Crystal	Case	Functional	Refractive index at 589 nm with excitons
perovskite-type rubidium tantalate	in the KTaO3 lattice	HSE06+BSE	2.411